We ran HSE06 on Nb<sub>Hf</sub>–Vac<sub>Hf</sub> in monoclinic HfO<sub>2</sub> (remark: Nb_Hf–v_Hf(-4) may not be converged; Nb_Hf–v_Hf can rearrange into a lower defect) and found that its (−3/−4) thermodynamic transition level above the valence band edge is 4.74 eV and its (−3/−4) thermodynamic transition level below the conduction band edge is 0.95 eV.
When the point defect H<sub>i</sub> in orthorhombic Ag<sub>2</sub>Zr(SeO<sub>3</sub>)<sub>2</sub>F<sub>2</sub> in Cmce is calculated with HSE06, the (+1/−1) thermodynamic transition level above the valence band edge is 2.86 eV and the (+1/−1) thermodynamic transition level below the conduction band edge is 0.90 eV.
We ran HSE06 on As on C's site next to interstitial C in C in Fd-3m and found that its (+2/+1) thermodynamic transition level above the valence band edge is 0.06 eV, its (+2/+1) thermodynamic transition level below the conduction band edge is 5.24 eV, its (+1/0) thermodynamic transition level above the valence band edge is 1.34 eV, its (+1/0) thermodynamic transition level below the conduction band edge is 3.96 eV, its (0/−1) thermodynamic transition level above the valence band edge is 4.25 eV and its (0/−1) thermodynamic transition level below the conduction band edge is 1.05 eV.
We ran r²SCAN with HSE06 band edges on the point defect H<sub>i</sub> in monoclinic SrGa<sub>2</sub>O<sub>4</sub> in P2<sub>1</sub>/c and found that its (+1/−1) thermodynamic transition level above the valence band edge is 4.06 eV and its (+1/−1) thermodynamic transition level below the conduction band edge is 0.87 eV.